Calculated properties

Formula	System	Functional	Remark	Result
In in place of one Al atom in the top plane of the Al-terminated Al3Ti(110) surface	-	rev-vdW-DF2	this method missed its lab check on pure metals	ΔE for host + InH₃(g) → host with In in place of one Al + 3/2 H₂(g) + Al(s) -2.11 eV; energy of the impurity at this site relative to the same kind of site 5.4 Å deep (negative means more stable here) -0.75 eV
substitutional I at the Al site 2.2 Å below the Al/Rh-terminated RhAl(110) surface	-	rev-vdW-DF2	this method missed its lab check on pure metals	substitution energy ΔE_sub (I source: HI gas minus 0.5 H₂, Al sink: solid Al) 5.06 eV; energy of the impurity at this site relative to the same kind of site 4.3 Å deep (negative means more stable here) -0.94 eV
Rh_Ti substitutional defect in amorphous TiB₂	mean of the per-site values	PBEsol on r2SCAN geometries	not checked against measurements; a learned potential made the glass	energy of substitution with Rh and Ti chemical potentials taken from the bulk elements 1.15 eV
I in place of one Al atom 5.8 Å below the Al-terminated RuAl(100) surface	-	BEEF-vdW on rescaled rev-vdW-DF2 geometries	the same calculation in rev-vdW-DF2 missed its lab check on pure metals	substitution energy ΔE_sub (I source: HI gas minus 0.5 H₂, Al sink: solid Al) 3.35 eV
substitutional Ti at the Al site 2.1 Å below the Al/Ni-terminated NiAl(110) surface	-	BEEF-vdW on rescaled rev-vdW-DF2 geometries	the same calculation in rev-vdW-DF2 missed its lab check on pure metals	E_sub (Ti replacing Al, solid Ti and Al as references) 0.27 eV; energy of the impurity at this site relative to the same kind of site 4.2 Å deep (negative means more stable here) -0.22 eV
one germanium atom incorporated substitutionally on the silicon sublattice of tetragonal MoSi₂ at 2.3 Å below the Mo/Si-terminated (110) surface	-	BEEF-vdW on rescaled rev-vdW-DF2 geometries	the same calculation in rev-vdW-DF2 missed its lab check on pure metals	E_sub (Ge replacing Si, solid Ge and Si as references) 0.80 eV; energy of the impurity at this site relative to the same kind of site 4.5 Å deep (negative means more stable here) 0.06 eV
Si substituting for one Ru atom at a depth of 2.1 Å in Ru(0001)	-	rev-vdW-DF2	this method missed its lab check on pure metals	E_sub (Si replacing Ru, solid Si and Ru as references) -0.57 eV; energy of the impurity at this site relative to the same kind of site 4.2 Å deep (negative means more stable here) -0.30 eV
Br replacing one Si atom in the outermost atomic layer of the Si-terminated (112) surface of tetragonal WSi₂	bromine relaxes away from the ideal site	r2SCAN+rVV10 on rescaled rev-vdW-DF2 geometries	the same calculation in rev-vdW-DF2 missed its lab check on pure metals	substitution energy ΔE_sub (Br source: HBr gas minus 0.5 H₂, Si sink: solid Si) -0.63 eV; energy of the impurity at this site relative to the same kind of site 4.4 Å deep (negative means more stable here) -5.07 eV